DFT results

According to hybrid DFT (HSE06), Lu2GeO5 [P21/c, #14] has a theoretical bandgap of 5.47 eV.

At the hybrid DFT (HSE06) level, Ca2SnSe4 [Pnma, #62] shows a theoretical bandgap of 2.65 eV.

According to hybrid DFT (HSE06), ZrCoCuSi2 [I-4m2, #119] has a theoretical bandgap of 0.00 eV.

At the hybrid DFT (HSE06) level, Rb3BaMg2F9 [P-3m1, #164] shows a theoretical bandgap of 8.24 eV.